Computed values

- Rb3AcNp2S6 (space group C2/m): r²SCAN+rVV10 electron density of states mass 0.67 m_e, effective density of conduction states at 300 K 1.4e+19 per cm³, distance to the next conduction band of its spin 0.37 eV, distance to the conduction bottom of the other spin 0.31 eV, hole mass 1.8 m_e, hole density of states mass 2.0 m_e
- Ca5Pd6Sr (space group Immm): DFT (r2SCAN) absorption of a small sphere in water (400 to 700 nm) 37 μm²/μm³, absorption of a small sphere in water (700 to 1350 nm) 4.0 μm²/μm³
- CuLaSe2 (space group P2_1/c): r²SCAN+rVV10 elastic constant (C46) -1.7 GPa
- Hf2InSb3 (space group P-4m2): DFT (r2SCAN) quadrupole coupling size (In) 310 MHz, highest NQR line (In) 51.6 MHz
- Fe6AlSi (space group P4/mmm): DFT (r2SCAN) log moment slope with log volume 0.68, hydrostatic bulk modulus 169 GPa
- Ag4Au3Mn (space group C2/m): DFT (r2SCAN) states at the Fermi level 0.35 per eV per atom
- AlCu3 (space group Pmmn): DFT (r2SCAN) interband ε2 (3 eV) 7.5, interband ε2 (5 eV) 7.0
- Mg9YZn2 (space group I4_1/amd): DFT (r2SCAN) states at the Fermi level per eV per atom of its element (Y 4d) 1.52, states at the Fermi level per eV per atom of its element (Zn 3d) 0.004
- chalconatronite (Na2Cu(CO3)2·3H2O): r²SCAN+rVV10 bulk over shear modulus 2.79, longitudinal sound speed 4.88 km/s, transverse sound speed 2.40 km/s, mean sound speed 2.70 km/s, Debye temperature 375 K, minimum lattice thermal conductivity 1.2 W/(m K)
- BaGeO6Re (space group P312): DFT (r2SCAN) mean electron effective mass 4.60 m_e
- As2FeHf6 (space group P-62m): DFT (r2SCAN) density 12.6 g/cm³
- K2O3Pb (space group P6_3/mcm): DFT (r2SCAN) hole mass (in the ab plane) 7.3 m_e
- Sc3GaB4 (space group Pmmm): DFT (r2SCAN) electrons per atom (filled shells, B 2p) 2.6, band centre from the Fermi level (filled shells, B 2p) -3.65 eV
- CrMgMn5O24P6 (space group P1): r²SCAN+U quadrupole coupling size (Cr) 7.84 MHz, highest NQR line (Cr) 4.39 MHz
- TlUF6 (space group Fm-3m): r²SCAN+U theoretical band gap 3.04 eV
- SSiY2 (space group I4_1/amd): DFT (r2SCAN) (remark: metallic, and in good metals electrons carry most of the heat) electronic thermal conductivity by Wiedemann Franz at 300 K (PBEsol) 23 W/(m K), bulk over shear modulus 1.44, longitudinal sound speed 5.97 km/s, transverse sound speed 3.59 km/s, mean sound speed 3.97 km/s, Debye temperature 414 K, minimum lattice thermal conductivity 0.90 W/(m K)
- NbVCo2Ge2 (space group Pm): DFT (r2SCAN) gap slope with pressure 1.7 meV/GPa, theoretical gap slope with log volume -0.34 eV, theoretical least direct gap slope with log volume -0.31 eV, hydrostatic bulk modulus 193 GPa
- LaPdSn2 (space group Cmcm), 119Sn Mössbauer spectrum: DFT (r2SCAN) mean isomer shift against CaSnO3 or SnO2 1.82 mm/s
- Mo8O23 (space group P2/c): r²SCAN+U formation energy -1.92 eV/atom; vs expt.: formation enthalpy = -1.9471 eV/atom (298 K)
- AlCr4LiTe8 (space group F-43m): r²SCAN + SOC orbital moments (spins along a, Al) 0.003 μB, orbital moments (spins along a, Cr) 0.018 μB
- Cs2O12PuU3 (space group R-3m): r²SCAN+U formation energy -3.11 eV/atom
- RbBiSiTe4 (space group P21/m): r²SCAN+rVV10 formation energy -0.44 eV/atom
- FeGeTi (space group Pnma): DFT (r2SCAN) (remark: metallic, and in good metals electrons carry most of the heat) bulk over shear modulus 1.81, longitudinal sound speed 6.01 km/s, transverse sound speed 3.39 km/s, mean sound speed 3.77 km/s, Debye temperature 463 K, minimum lattice thermal conductivity 1.2 W/(m K)
- HgSn2Br6 (space group C2/m), 119Sn Mössbauer spectrum: r²SCAN+rVV10 isomer shift against CaSnO3 or SnO2 (Sn) 3.92 mm/s, quadrupole splitting (Sn) 0.62 mm/s, field gradient Vzz (Sn) -7.17 ×10²¹ V/m², field gradient's asymmetry (Sn) 0.51
- AgLa2OSc (space group P4/mmm): DFT (r2SCAN) plasma frequency 3.55 eV, rms Fermi velocity 3.56 ×10⁵ m/s, resistivity times mean free path 15.3 ×10⁻¹⁶ Ω m², lowest plasma frequency 3.00 eV, highest plasma frequency 3.79 eV, resistivity times mean free path along best axis 13.2 ×10⁻¹⁶ Ω m²
- Mn3O6Ti (space group P1): r²SCAN+U volume 10.9 Å³/atom
- Br8Ce2Rb (space group P-1): r²SCAN+U magnetisation 0.028 T, spin polarisation at Fermi level 100 %
- Ge2Ni9W (space group P4/mmm): DFT (r2SCAN) colour CIELAB (L*) 82, colour CIELAB (a*) 2, colour CIELAB (b*) 2, colour CIELAB (C*) 3
- CdFeO6Te (space group P4_2nm): hybrid DFT (HSE06) theoretical band gap 0.54 eV
- AtCuO6Sr (space group P312): DFT (r2SCAN) net magnetic moment 0.00 μB/atom
- Cu3Zn3Te2O12 (space group I213): hybrid DFT (HSE06) theoretical least direct gap 3.08 eV, theoretical band gap with spin-orbit coupling 2.89 eV
- ZrCoAl5 (space group P4/mmm): DFT (r2SCAN) volume 15.9 Å³/atom